Calculated properties

NH-covered TiN(111) with one group on every site that the next nitrogen layer would occupy, reaction Ru(dmbd)(CO)3 → Ru(dmbd)(CO)2* + CO (Ru(dmbd)(CO)3 = tricarbonyl(2,3-dimethylbutadiene)ruthenium), surface cell area 0.93 nm²; r²SCAN+rVV10 (remark: this method missed its lab check on barriers; the saddle may be that of another motion); reaction barrier from the adsorbed state: 1.66 eV; transition-state energy relative to the separated reactants: 0.98 eV
OH-terminated monoclinic HfO2(-111) (2.3 terminal and 2.3 bridging OH nm⁻²), reaction Ru(tmm)(CO)3 → RuC7H6O3* (in which the surface's O-H bond parts; Ru(tmm)(CO)3 = tricarbonyl(trimethylenemethane)ruthenium), surface cell area 1.31 nm²; rev-vdW-DF2//r²SCAN+rVV10 (remark: r2SCAN+rVV10 missed its lab check on barriers); reaction barrier from the adsorbed state: 0.67 eV; transition-state energy relative to the separated reactants: 0.00 eV